DFT results

Task: estimate the DFT (PBEsol) result for HfZr2Zn3 (110) (P4/mmm, #123) (11.6 Å film).
Answer: density of states within about 0.2 eV of the Fermi level 0.898 states/eV per atom

Task: estimate the PBEsol+SOC result for RuFe2Al3 (P4/mmm, #123).
Answer: density of states within about 0.2 eV of the Fermi level 0.962 states/eV per atom, largest spin moment on one atom 0.819 μB and largest orbital moment on one atom, in size 0.047 μB

Task: estimate the SOGGA result for TiTa8 (I4/mmm).
Answer: density of states within about 0.2 eV of the Fermi level 1.523 states/eV per atom

Q: What does DFT (PBEsol) give for Pd6CuAl2 (Fmmm, #69)?
A: The density of states within about 0.2 eV of the Fermi level is 0.343 states/eV per atom.

Q: What does r2SCAN+rVV10 give for Ir3Rh (100) (I4/mmm, #139) (5.7 Å film) (remark: doubtful)?
A: The density of states within about 0.2 eV of the Fermi level is 1.271 states/eV per atom.

Task: estimate the vdW-DF result for Nb2IrS6 (C2/m, #12).
Answer: density of states within about 0.2 eV of the Fermi level 0.177 states/eV per atom

Q: What does SG4 give for Pd5Au2Zn2 (C2/m, #12)?
A: The density of states within about 0.2 eV of the Fermi level is 0.462 states/eV per atom.

Task: estimate the DFT (PBEsol) result for the (100) surface of FeSb2O6 (P42/mnm) (9.4 Å film).
Answer: density of states within about 0.2 eV of the Fermi level 0.255 states/eV per atom

Q: What does DFT (PBEsol) give for Zr4IrGa (100) (I422, #97) (9.9 Å film)?
A: The density of states within about 0.2 eV of the Fermi level is 1.102 states/eV per atom.

Task: estimate the DFT (PBEsol) result for Au2Cu2SnBi (100) (I4mm, #107) (4.2 Å film) (remark: doubtful).
Answer: density of states within about 0.2 eV of the Fermi level 0.384 states/eV per atom

Q: What does r2SCAN meta-GGA give for MgTi2C (11-20) (R-3m, #166) (4.6 Å film)?
A: The density of states within about 0.2 eV of the Fermi level is 1.053 states/eV per atom.

Task: estimate the r2SCAN+SOC result for NbMoSi (P-62m, #189).
Answer: density of states within about 0.2 eV of the Fermi level 0.370 states/eV per atom

Q: What does r2SCAN meta-GGA give for MgAuSb (110) (F-43m, #216) (6.8 Å film)?
A: The density of states within about 0.2 eV of the Fermi level is 0.265 states/eV per atom.

Q: What does DFT-LDA give for a (010) film of Ga2PSb (about 7 Å thick ({11-20} on the underlying hexagonal axes)) (remark: doubtful)?
A: The density of states within about 0.2 eV of the Fermi level is 0.374 states/eV per atom.

Task: estimate the DFT (PBEsol) result for Pt2AuSn6 (P-31m, #162).
Answer: density of states within about 0.2 eV of the Fermi level 0.396 states/eV per atom

Q: What does DFT-LDA give for FeCoGaSi (110) (F-43m, #216) (5.9 Å film)?
A: The density of states within about 0.2 eV of the Fermi level is 0.985 states/eV per atom.

Q: What does r2SCAN meta-GGA give for TiTaAlN (11-20) (P-6m2, #187) (7.5 Å film)?
A: The density of states within about 0.2 eV of the Fermi level is 0.615 states/eV per atom.

Task: estimate the r2SCAN meta-GGA result for the (001) surface of Sc2CoSiGe (C2/m) (8.3 Å film).
Answer: density of states within about 0.2 eV of the Fermi level 0.514 states/eV per atom

Q: What does r2SCAN meta-GGA give for Sr4AuGa (110) (P4/mmm, #123) (10.9 Å film)?
A: The density of states within about 0.2 eV of the Fermi level is 0.915 states/eV per atom.

Task: estimate the LDA (VWN) result for a (001) film of ZrIn2 (about 14 Å thick).
Answer: density of states within about 0.2 eV of the Fermi level 0.408 states/eV per atom

Task: estimate the optB88-vdW result for BaMgCu2 (11-20) (P6_3/mmc, #194) (9.0 Å film).
Answer: density of states within about 0.2 eV of the Fermi level 0.561 states/eV per atom

Task: estimate the r2SCAN+rVV10 result for L21 NbNi2Sn (110) (6.5 Å film).
Answer: density of states within about 0.2 eV of the Fermi level 0.907 states/eV per atom

Q: What does PBEsol+D3(BJ) give for a (001) film of SrMg2Ag (about 13 Å thick, with Cd for the outermost Mg) (remark: doubtful)?
A: The density of states within about 0.2 eV of the Fermi level is 0.537 states/eV per atom.

Task: estimate the vdW-DF-cx result for LuCo2Ge2 (100) (I4/mmm, #139) (3.9 Å film).
Answer: density of states within about 0.2 eV of the Fermi level 1.056 states/eV per atom

Q: What does r2SCAN meta-GGA give for a (100) film of BaNi2Si (about 10 Å thick, with La for the outermost Ba)?
A: The density of states within about 0.2 eV of the Fermi level is 0.719 states/eV per atom.

Task: estimate the WC result for HfTiGe (001) (I4/mmm, #139) (14.7 Å film).
Answer: density of states within about 0.2 eV of the Fermi level 0.918 states/eV per atom

Q: What does DFT (PBEsol) give for Sc2Co2Si (100) (Immm, #71) (5.6 Å film)?
A: The density of states within about 0.2 eV of the Fermi level is 0.911 states/eV per atom.

Q: What does r2SCAN meta-GGA give for the (010) surface of MoCS (Cmc21) (20.2 Å film)?
A: The density of states within about 0.2 eV of the Fermi level is 0.396 states/eV per atom.

Q: What does DFT-LDA give for ZrFeRhGa (110) (F-43m, #216) (8.6 Å film)?
A: The density of states within about 0.2 eV of the Fermi level is 0.835 states/eV per atom, the spin polarisation near the Fermi level is -57.45 % and the largest spin moment on one atom is 2.005 μB.

Task: estimate the HSE06 hybrid DFT result for the (110) surface of Pt2AuZn3 (P4/mmm) (8.0 Å film) (remark: doubtful).
Answer: density of states within about 0.2 eV of the Fermi level 0.264 states/eV per atom

Task: estimate the HSE06 hybrid DFT result for Ti4InSiC2 (11-20) (P-6m2, #187) (4.6 Å film).
Answer: density of states within about 0.2 eV of the Fermi level 0.335 states/eV per atom

Task: estimate the SG4 result for a (100) film of SrPd4Si4 (about 8 Å thick (on the ordered crystal's own axes)).
Answer: density of states within about 0.2 eV of the Fermi level 0.289 states/eV per atom